LiZnBN2 (I-4m2) / PBEsol / calculated smallest direct gap 2.960 eV
tetragonal Zr₅In₂Cd intermetallic (I4/mmm, No. 139) / r2SCAN / crystallographic density Dx 7.499 g/cm³ / avg. NN distance rNN 3.137 Å / lattice parameter a 4.470 Å / length of lattice vector c 17.69 Å / Cd-site bond length averaged over the 12 nearest neighbours 3.157 Å
tetragonal VAu₆Zn intermetallic (P4/mmm, No. 123) / r2SCAN / magnetic moment 0.00 μB per atom
CuSn3O4 (P4mm), -1% biaxial strain in the (001) plane / r²SCAN+rVV10 / atomic volume 16.0 Å3/atom
tetragonal Pd₆SbTe₂ (I4mm, No. 107) / HSE12 / density of states within about 0.2 eV of the Fermi energy 0.293 states/eV per atom
rhombohedral Ni₂Cu₅ intermetallic (R-3m, No. 166) / LDA / magnetic moment 0.11 μB per atom
trigonal ordered Ga₀.₈₇₅Al₀.₁₂₅Te₀.₂₅Se₀.₇₅ (P3m1, No. 156) / PET-MAD-S 1.6+D3(BJ) (machine-learned potential) / stiffness matrix element C44 9.28 GPa / VRH Poisson's ratio 0.243
InN (F-43m), +6.75% shear strain between [110] and [001] / r2SCAN / elastic strain energy 18.52 meV per atom / shear stress τ 5.664 GPa
monoclinic TeAsBr (C2/m, No. 12) / LAK (remark: doubtful: it includes the strain energy of another functional's geometry) / E_form -0.24 eV/atom
BeCd5Te6 (P3m1) / PBEsol / atomic volume 31.9 Å3/atom
monoclinic hafnium tin platinum sulfide HfSnPt₂S₈ (C2/m, No. 12), C2/m order with 33% unlike pairs / r2SCAN / total energy minus that of the C2/m configuration in which 67% of pairs are unlike -31.80 meV per atom
monoclinic SnGe₂O₃ (P2₁/m, No. 11) / HSE06 / calculated smallest direct gap 2.622 eV